DFT results

The recoil ejection of H3O from the surface of α-cristobalite SiO2(101) with 4.9 single silanols per nm², then modified (added HCl: 2.5 per nm²) (kick along the outward normal to the group H3O as a whole, which has no covalent bonds to the surface and whose O lies 0.99 Å below the highest atom, 1.63 nm² cell at 0 K) was studied in r²SCAN molecular dynamics (remark: not checked against measurements; it's an ion on the surface but leaves neutral, so this includes moving an electron; may be off, as the trajectory didn't conserve energy well; the threshold for a recoil of one of its atoms alone could be quite different), where its threshold recoil energy (at which the O leaves as OH2(ClH)) equals 1.63 eV.

The recoil ejection of In from the surface of reconstructed amorphous InGaZnO4 with OH (momentum imparted along the outward normal to In lying 2.19 Å below the uppermost atom and held to the surface by 6 In-O bonds, 1.16 nm² surface cell at 0 K) was studied in r²SCAN molecular dynamics (remark: not checked against measurements; may be off, as the trajectory didn't conserve energy well; it passes close to another atom; a learned potential made the glass), where its threshold recoil energy (at which the In leaves as In(OH)3) equals 9.97 eV.

Within r²SCAN molecular dynamics, the recoil ejection of SiH2 from the surface of initially clean asymmetric-dimer Si(100)-p(2×2) with H added to a coverage of 8.5 × 10¹⁴ atoms/cm² (1.18 nm² cell, 0 K, initial velocity along the outward normal given to the whole SiH2 unit, which is anchored by 2 Si-Si bonds and whose Si sits 1.28 Å below the top atom) (remark: this method missed its lab check on differences between elements' cohesive energies; the threshold for a recoil of one of its atoms alone could be quite different) is found to have a threshold recoil energy of 6.14 eV and a ratio of the threshold recoil energy to the frozen-atom removal energy of 1.21.

Within r²SCAN molecular dynamics, the recoil ejection of Ge from the surface of initially clean asymmetric-dimer Ge(100)-p(2×2) with O added to a coverage of 0.8 × 10¹⁴ atoms/cm² (outward normal kick, Ge site with 2 Ge-Ge and 1 Ge-O bonds to the surface, 0.07 Å down from the uppermost atom, 1.28 nm² surface cell at 0 K) (remark: this method missed its lab check on differences between elements' cohesive energies; a weaker kick sends it skimming sideways, and might free it in the end) is found to have a threshold recoil energy (at which the Ge leaves as GeO) of 6.00 eV.

The recoil ejection of O from the surface of fluorinated anatase TiO2(001), with 4.7 terminal F per nm² (momentum imparted along the outward normal to O lying 0.91 Å below the uppermost atom and held to the surface by 2 O-Ti bonds, 1.28 nm² surface cell at 0 K) was studied in r²SCAN molecular dynamics (remark: not checked against measurements), where its threshold recoil energy equals 10.2 eV and its ratio of the threshold recoil energy to the frozen-atom removal energy equals 1.16.

Within r²SCAN molecular dynamics, the recoil ejection of AlCl2 from the surface of initially clean Al(111) with 10.9 Cl atoms added per nm² (AlCl2 recoiling as a unit along the outward normal, bound to the surface by 2 Al–Cl bonds, its Al initially 1.96 Å below the uppermost atom, 0.83 nm² supercell at 0 K) (remark: this method missed its lab check on differences between elements' cohesive energies; the threshold for a recoil of one of its atoms alone could be quite different) is found to have a threshold recoil energy (at which the Al leaves as AlCl3) of 3.09 eV.

Within r²SCAN molecular dynamics, the recoil ejection of TiCl3 from the surface of TiN(100) with each replaced N exchanged for 3 Cl, 5.6 per nm², starting from the bare surface (TiCl3 recoiling as a unit along the outward normal, bound to the surface by 2 Ti–Cl bonds, its Ti initially 1.39 Å below the uppermost atom, 0.71 nm² supercell at 0 K) (remark: not checked against measurements; may be off, as the trajectory didn't conserve energy well; the threshold for a recoil of one of its atoms alone could be quite different) is found to have a threshold recoil energy (at which the Ti leaves as TiCl4) of 0.749 eV.

The recoil ejection of F from the surface of fluorinated (-111) surface of monoclinic HfO2 with 18.3 fluorine atoms per square nanometer (kicked atom F, the highest in the slab, with 1 F-Hf bond to the surface, launched at 50° to the outward surface normal, azimuth random among open directions, cell area 1.31 nm², 0 K) was studied in r²SCAN molecular dynamics (remark: not checked against measurements; a weaker kick sends it skimming sideways, and might free it in the end), where its threshold recoil energy equals 10.7 eV and its ratio of the threshold recoil energy to the frozen-atom removal energy equals 1.49.